Computed values

Formula, System, Method, Remark, Principal ²⁹Si hyperfine value (smallest in size) [MHz], Principal ²⁹Si hyperfine value (middle in size) [MHz], Principal ²⁹Si hyperfine value (largest in size) [MHz]
Si, "substitutional Mn, charge -2, spin 5/2, about Td symmetry, nucleus: Si with 3 Si at 2.33 Å and 1 Mn at 2.43 Å, 2.43 Å from the atom with the most spin, mean of 4 alike", HSE06, the isotropic part lacks core polarization, 17.3, 17.8, 17.8